Ti2Fe2Co2InGa in P-4m2
functional: DFT (r2SCAN)
quadrupole coupling size (Ga): 2.71 MHz
highest NQR line (Ga): 1.36 MHz

Rb4CuZn3F12 in I4/mmm
functional: r²SCAN+U
mean Bader charge (Rb): 0.90 e
mean Bader charge (Cu): 1.45 e
mean Bader charge (Zn): 1.51 e
mean Bader charge (F): -0.80 e